formula; space group; case; theory; remark; ⁷³Ge Fermi contact hyperfine interaction [MHz]; anisotropic ⁷³Ge hyperfine coupling constant b (A∥ = a + 2b) [MHz]
rutile GeO2; P42/mnm; Cd on Ge's site, charge -1, spin 1/2, about D2h symmetry, nucleus: Ge with 6 O at 1.85 to 1.91 Å, 3.45 Å from the atom with the most spin, mean of 4 alike; PBEsol on HSE06 geometries; the isotropic part lacks core polarization; 1.54; -0.15
zinc-blende GeSi; -; Pt dopant on a Si site, an ordered alloy, charge +1, spin 1/2, about C3v symmetry, nucleus: Ge with 4 Si at 2.40 Å, 6.01 Å from the atom with the most spin, mean of 3 alike; DD-PBE0 on HSE06 geometries; "sensitive to the k-mesh; the isotropic part lacks core polarization"; -6.68; -1.71
AlN; -; Ge–Sc defect pair (Ge_Al–Sc_Al), charge 0, spin 1/2, about C1 symmetry, nucleus: Ge with 4 N at 1.89 to 1.97 Å, part of the defect and with the most spin; r2SCAN on HSE06 geometries; "this charge is never the stable one; the isotropic part lacks core polarization"; -168; -9.84
Ge; -; substitutional Hg, at the measured lattice, charge -1, spin 1/2, about Cs symmetry, nucleus: Ge with 4 Ge at 2.44 to 2.46 Å, 6.23 Å from the atom with the most spin, mean of 2 alike; HSE06 hybrid DFT; "probably depends on the cell's size; sensitive to the k-mesh; the isotropic part lacks core polarization"; -4.93; -1.96
monoclinic O₂Zr; -; Ge–Nb defect pair (Ge_Zr–Nb_Zr), charge -2, spin 1/2, about C1 symmetry, nucleus: Ge with 3 O at 1.95 to 2.02 Å, part of the defect, 3.09 Å from the atom with the most spin; HSE06 hybrid DFT; the isotropic part lacks core polarization; 4.40; -0.30
cubic O₃Y₂; -; Ge–Ge defect pair (Ge_Y–Ge_Y), charge +1, spin 1/2, on the Y site with 6 O at a mean 2.28 Å and the Y site with 6 O at a mean 2.28 Å, about C1 symmetry, nucleus: Ge with 3 O at 1.82 to 1.89 Å, part of the defect and with the most spin; HSE06 hybrid DFT; "this charge is never the stable one; the isotropic part lacks core polarization"; -797; -16.9